CrIr₂ (#69) by LDA -> density of states within about 0.4 eV of the Fermi level 0.950 states/eV per atom
BaSrCaB₂O₆ (#8) by r²SCAN -> static permittivity 12.0